Calculated properties

Formula; Symmetry; Theory; Remark; Formation enthalpy [eV per atom]
intermetallic MgPd3Au3; P6_3/m, #176; vdW-DF3-opt2; doubtful: it includes the strain energy of another functional's geometry; -0.3